Computed values

Ru2Al3 (I4/mmm), +0.75% uniaxial strain along [100] by SevenNet-l3i5 (machine-learned potential) -> V/N 13.8 Å³/atom
Ta1 Zn7 (No. 225) by DFT-LDA -> V/N 14.0 Å³/atom
Ga2 Ni1 P3 (No. 8) by SCAN -> V/N 18.6 Å³/atom
Mg4Zn3O7 (R-3m), R-3m order with 29% unlike pairs by MACE-MPA-0+D3(BJ) (machine-learned potential) -> V/N 9.6 Å³/atom
SrCdCr2O8 (I-4m2) by PET-OMAD-S (machine-learned potential) -> V/N 14.0 Å³/atom
Ga2 S4 Zn1 (No. 164), at 2 GPa by r2SCAN+D3(BJ) -> V/N 19.3 Å³/atom
As1 La2 Sb1 Y1 (No. 26) by GGA-PBEsol -> V/N 28.2 Å³/atom
Ir1 Ti1 Zr1 (No. 74), -0.5% biaxial strain in the (001) plane by PET-MAD-S 1.6 (machine-learned potential) -> V/N 17.8 Å³/atom